Simulation summary

DFT (r2SCAN) gives orthorhombic sodium lithium rhodium hydride Na₂LiRhH₄ (Cmcm) a distance to the next valence band of 0.00 eV.
r2SCAN+rVV10 predicts that monoclinic cesium molybdenum oxide Cs₂Mo₂O₇ (C2/m) has a distance to the next valence band of 0.20 eV.
r2SCAN+rVV10 gives triclinic H₃O₅Re (P-1) a distance to the next valence band of 0.00 eV.
r2SCAN+rVV10 gives BaSr(CN2)I2 (Cm) a distance to the next valence band of 0.20 eV.
DFT (r2SCAN) predicts that rhombohedral InS₂₁Si₃Y₉ (R3) has a distance to the next valence band of 0.00 eV.
DFT (r2SCAN) predicts that Rb2BaOsO6 (R-3) has a distance to the next valence band of 0.00 eV.
r2SCAN+rVV10 gives monoclinic C₁₃H₁₂N₄O₄ (P2₁) a distance to the next valence band of 0.09 eV.
r2SCAN+rVV10 gives Rb3NdTm2Se6 (C2/m) a distance to the next valence band of 0.00 eV.
r2SCAN+rVV10 gives trigonal Br₂IK₃ (P-3m1) a distance to the next valence band of 0.00 eV.
r2SCAN+rVV10 gives tetragonal francium lithium telluride FrLiTe (P4/nmm) a distance to the next valence band of 0.00 eV.
DFT (r2SCAN) predicts that orthorhombic rubidium potassium copper oxide Rb₂KCuO₂ (Pnnm) has a distance to the next valence band of 0.00 eV.
DFT (r2SCAN) predicts that CaTiTeO6 (P-31c) has a distance to the next valence band of 0.00 eV.
r2SCAN+rVV10 predicts that monoclinic yttrium aluminum selenide YAlSe₃ (Cm) has a distance to the next valence band of 0.04 eV.
DFT (r2SCAN) predicts that hexagonal Cl₃La₃O₆W (P6₃/m) has a distance to the next valence band of 0.01 eV.
r2SCAN+rVV10 gives orthorhombic Br₃IMgRb₂ (Immm) a distance to the next valence band of 0.05 eV.
r2SCAN+rVV10 predicts that C5H6OS2 (P21/c) has a distance to the next valence band of 0.00 eV.